PET-MAD-S 1.6 (machine-learned potential) run on ordered In0.4Ga0.6As [R3m], (11-20) slab, 4.1 Å thick finished: specific surface energy = 0.49 J/m²
optB88-vdW run on NbTiO4 [Cmmm], (100) slab, 10.0 Å thick (remark: doubtful: it includes the strain energy of another functional's geometry) finished: specific surface energy = 1.18 J/m²
GGA-PBE run on Fe2P-type Pt2Ge, (10-10) slab, 17.8 Å thick finished: specific surface energy = 1.25 J/m²
MACE-MPA-0 (machine-learned potential) run on δ-hafnium nitride, (001) slab, 8.9 Å thick finished: specific surface energy = 1.36 J/m²
revPBE run on Hf3Sc [P63/mmc], (0001) slab, 10.1 Å thick (remark: doubtful: it includes the strain energy of another functional's geometry) finished: specific surface energy = 1.56 J/m²
GGA-PBE run on B20 CoGe [P213], (001) surface, 9.3 Å film finished: specific surface energy = 1.28 J/m²
GGA-PBEsol run on AlGa3P3As [R3m], (11-20) slab, 3.9 Å thick finished: specific surface energy = 0.67 J/m²
PET-OMat-S (machine-learned potential) run on Cd2Zn3S3Te2 [R3m], (11-20) surface, 8.4 Å film finished: specific surface energy = 0.12 J/m²
GGA-PBEsol run on RuCu2 [I4/mmm], (001) surface, 11.6 Å film (remark: doubtful: it includes the strain energy of another functional's geometry) finished: specific surface energy = 1.91 J/m²
SevenNet-0 (machine-learned potential) run on NiPdFeMn [P4mm], (110) slab, 5.7 Å thick finished: specific surface energy = 1.27 J/m²
non-SCC DFTB+LJ (tight binding) run on w-BN [P63mc], (11-20) surface, 7.7 Å film finished: specific surface energy = 1.46 J/m²
GGA-PBE run on Al2CS [R-3m], (11-20) slab, 4.8 Å thick finished: specific surface energy = 1.58 J/m²